Calculated properties

Calculations on monoclinic Na2ScSbSe3S (Pm) with PET-OMat-S+D3(BJ) (machine-learned potential) yield a GH of 29.11 GPa, a polycrystalline Young's modulus (Hill) of 72.11 GPa, an ω_max(Γ) of the simulation cell of 275.1 cm-1, a mixing energy relative to Na2ScSbSe4 and Na2ScSbS4 in the P2/m structure of 3.763 meV/atom, a VRH Poisson's ratio of 0.239 and a longitudinal wave velocity of the polycrystalline aggregate of 4.412 km s⁻¹. With HISS, we obtain for the (11-20) surface of hexagonal BaCuBi (P-6m2) (6.9 Å film) a calculated min. direct gap of 0.498 eV. With DFT (r2SCAN), we obtain for a Si substitutional on Al in orthorhombic Ti4Al3 (Cmmm) (1 in 12) an electronic density of states near the Fermi level (within about 0.4 eV) of 0.602 states/eV per atom. With DFT (r2SCAN), we obtain for a neutral C vacancy in rhombohedral CdNiC2O6 (R-3) (40-atom cell) (remark: doubtful: the run may have ended in a false, metastable or unconverged electronic or spin state) a total spin magnetic moment of the cell of 11.99 Bohr magnetons and a max. atomic spin moment ms of 1.876 Bohr magnetons. With DFT-PBEsol, we obtain for a Bi substitutional on Sr in cubic perovskite strontium metasilicate (1 in 8) (remark: doubtful) a total spin magnetic moment of the cell of 0.406 Bohr magnetons and a max. atomic spin moment ms of 0.023 Bohr magnetons. Calculations on the (110) surface of monoclinic Y2V2O7 (C2/m) (16.0 Å film) with DFT-PBEsol yield a net spin moment of 0.2 Bohr magnetons per atom. Calculations on a neutral C self-interstitial in monoclinic Hf4Nb2C3N3 (P2/m) (24-atom cell) with HISS yield an electronic density of states near the Fermi level (within about 0.4 eV) of 0.213 states/eV per atom. Calculations on the (100) surface of Co3Si (I4/mmm) (5.3 Å film) with hybrid DFT (HSE06) yield a calculated bandgap energy of 0.0 eV. Experiment gives bulk Co3Si (phase not stated) a band gap of 0 eV (metallic, no gap). With SevenNet-0 (machine-learned potential), we obtain for a Pd substitutional on Cu in tetragonal Hf4CuP (P4/mcc) (1 in 4) a substitution energy E_sub of -1.2 eV. With hybrid DFT (HSE06), we obtain for In substituting for Ga (4-fold site) in BaAu2Ga2 (P4/nmm) (1 in 16) an electronic density of states near the Fermi level (within about 0.4 eV) of 0.442 states/eV per atom. With DFT (r2SCAN), we obtain for orthorhombic Pb2CdSeTe2 (Imm2) a cell volume per atom of 31 Å^3/atom. Calculations on orthorhombic Nb4InAlC2 (Amm2) with DFT (r2SCAN) yield a cell volume per atom of 15 Å^3/atom. With DFT-PBEsol, we obtain for the (10-11) surface of rhombohedral Pd2Te3 (R-3c) (11.5 Å film) a surface energy per unit area of 0.5 J m-2. Calculations on orthorhombic K2TeI2Br2 (Fmmm) with hybrid DFT (HSE06) yield a cell volume per atom of 41 Å^3/atom. Calculations on the (11-20) surface of rhombohedral ordered Cd0.25Hg0.75Te (R3m) (6.9 Å film) with HISS yield a calculated min. direct gap of 1.790 eV. Calculations on a neutral Rh-on-Co antisite in RhCoAl2 (Fm-3m) (32-atom cell, from the pure elements) with DFT-PBEsol yield an E_f of -1.0 eV. Calculations on rhombohedral Ag5Cu3 (R3m) with DFT (r2SCAN) yield a ΔHf of 0.1 eV atom⁻¹. Calculations on the (110) surface of orthorhombic antimony oxysulfide (Sb2OS2) (Cmc21) (11.1 Å film) with HSEsol yield a calculated bandgap energy of 2.2 eV. With TM, we obtain for Al substituting for B in W2FeB2 (P4/mbm) (1 in 12) an electronic density of states near the Fermi level (within about 0.4 eV) of 0.474 states/eV per atom, a spin polarization ratio near the Fermi energy of -18.39 %, a total spin magnetic moment of the cell of 11.01 Bohr magnetons and a max. atomic spin moment ms of 1.745 Bohr magnetons. With Stillinger-Weber (force field), we obtain for CdHg5S2Se2Te2 (C2) a GH of 18.71 GPa, a polycrystalline Young's modulus (Hill) of 49.98 GPa, an ω_max(Γ) of the simulation cell of 341.6 cm-1, a mixing energy relative to Cd3SSeTe and Hg3SSeTe in the Imm2 structure of -8.773 meV/atom, a VRH Poisson's ratio of 0.336 and a longitudinal wave velocity of the polycrystalline aggregate of 3.138 km s⁻¹. With DFT (r2SCAN), we obtain for an In substitutional on Si in hexagonal SrRh6Ge3Si (P-6m2) (1 in 6) an electronic density of states near the Fermi level (within about 0.4 eV) of 0.404 states/eV per atom. Calculations on a C substitutional on N in orthorhombic Zr3InN (Cmcm) (1 in 6) with MACE-MPA-0 (machine-learned potential) yield a substitution energy E_sub of 1.6 eV. With DFT-PBEsol, we obtain for cubic NaHgPbSb (F-43m) a VRH Poisson's ratio of 0.379. Calculations on the (100) surface of alpha-V2O5 (Pmmn) (5.3 Å film) with SG4 (remark: doubtful: it includes the strain energy of another functional's geometry) yield a surface energy per unit area of 0.3 J m-2. With r2SCAN+rVV10, we obtain for the (110) surface of thortveitite-type manganese pyroarsenate (10.4 Å film) (remark: not the ground state) a surface energy per unit area of 0.6 J m-2. With hybrid DFT (HSE06), we obtain for a Sb substitutional on Ge in monoclinic manganese metagermanate (MnGeO3) (C2/c) (1 in 8) (remark: not the ground state; doubtful) a calculated largest spacing between adjacent energy levels near the Fermi level of 1.395 eV. Calculations on a Tl substitutional on In in tetragonal Sr2Pt4Zn3In (P-4m2) (1 in 4) with hybrid DFT (HSE06) yield a substitution energy E_sub of 0.8 eV. Calculations on a neutral Si antisite on the S site in orthorhombic Sc3SiS2 (Immm) (30-atom cell) with DFT-PBEsol yield an electronic density of states near the Fermi level (within about 0.4 eV) of 0.288 states/eV per atom. With DFT (r2SCAN), we obtain for KTbS2 (R-3m) a net spin moment of 1.5 Bohr magnetons per atom. With DFT (r2SCAN), we obtain for rhombohedral Mo3PtS4Te4 (R3m) an electronic density of states near the Fermi level (within about 0.4 eV) of 0.307 states/eV per atom. With DFT (r2SCAN), we obtain for the (10-11) surface of rhombohedral Pt2Sn3 (R-3c) (11.1 Å film) a workfunction of 4.4 eV. Calculations on rhombohedral LaFeSi2 (R-3m) with DFT-PBEsol yield an a-axis lattice constant of 3.912 Å, a unit-cell edge length c of 15.97 Å, a crystallographic density Dx of 5.905 g cm⁻³, an average nearest-neighbor distance of 2.517 Å and a shortest interatomic distance of 2.331 Å.